First-principles data

When an O atom (bonded to 1 In, 1 Ga and 1 Zn at 1.82 to 2.03 Å) in low-density amorphous InGaZnO₄ (4.75 g/cm³) (defect-free, melt-quenched sample 7) is calculated with r2SCAN (remark: such values missed their lab check; a learned potential made the glass), the quadrupole coupling C_Q of ¹⁷O is 6.25 MHz and the field-gradient asymmetry η is 0.37.